When the gas-phase dissociative ionization e⁻ + AsCl2(NHtBu) → AsCl2⁺ + NHtBu + 2 e⁻ is calculated with r²SCAN-D4//ωB97X-D3(BJ) (remark: not checked against measurements), the thermochemical threshold energy at 0 K is 11.28 eV.